Simulation summary

Crystal, Theory, Electron barrier from the first layer into the second [eV], Hole barrier from the first layer into the second [eV], Calculated first layer's gap [eV], Calculated second layer's gap [eV]
In0.5625Ga0.4375P/AlAs on GaAs(001), HSE06+SOC, 0.0176, 0.119, 1.84, 1.97
"CdTe/Mg0.5625Hg0.4375Te, strained to CdTe (001)", HSE06+SOC, -0.0738, 0.111, 1.27, 1.30